According to vdW-DF2, AsCd4Cs2K2P3 [Cm] (remark: doubtful: it includes the strain energy of another functional's geometry) has an alloy formation enthalpy from the P-3m1 parent compounds CsKCd2P2 and CsKCd2As2 of 2.720 meV per atom.
According to DFT-PBEsol, CN5Zr6 [P-31m] has a c33 of 550.9 GPa, a c44 of 120.9 GPa, a Poisson's ratio (Hill) of 0.250, a longitudinal sound speed in the polycrystalline material of 7.979 km/s, a transverse elastic wave velocity in the polycrystal of 4.608 km/s and an elastic-constant Debye temperature T_D of 666.3 K.
At the DFT-HSE06 level, AgAl6IrTi [P4mm] (lattice parameters set to TiIrCuAl6 values) shows a calculated bandgap energy of 0.0 eV.
According to DFT-r2SCAN, silver bismuth tungstate [P-1] has a calculated minimum direct energy gap of 2.055 eV.
According to DFT-r2SCAN, Ag2PbSe2 [P-3m1] (remark: doubtful) has a harmonic mean of the directional hole effective masses of 0.767 m₀.
At the PET-MAD-S 1.6 (machine-learned potential) level, MoNb2W [P4mm] shows a polycrystalline shear modulus in the Voigt-Reuss-Hill approximation of 59.31 GPa, an E_VRH of 157.7 GPa, a c11 of 258.8 GPa, a c12 of 105.6 GPa, a c13 of 108.3 GPa and a c33 of 229.3 GPa.
At the DFT-PBEsol level, AlNNb2 [P63/mmc] (remark: without LO-TO splitting) shows a top zone-centre optical mode of 624 1/cm.
At the DFT-r2SCAN level, NaGaO2 [R-3m] (+3% biaxial strain in the (0001) plane) (remark: without LO-TO splitting) shows a top zone-centre optical mode of 549 1/cm.
According to PET-MAD-S 1.6 (machine-learned potential), AgAlSSe3Zn2 [Cm] has a bulk modulus K of 60 GPa.
At the PET-OMat-S (machine-learned potential) level, Co3In2W [P4/mmm] shows a bulk modulus K of 145 GPa.
According to MACE-MPA-0 (machine-learned potential), In2Sb2Yb [P-3m1] has an enthalpy of formation of -0.3 eV atom⁻¹.
At the PET-MAD-S 1.6 (machine-learned potential) level, Br2CaCl2 [P-1] shows an enthalpy of formation of -1.6 eV atom⁻¹.